Simulation summary

Within DFT-PBEsol, the (110) surface of beta-HgS (F-43m) (6.2 Å film) is found to have an E_surf of 0.3 J m-2.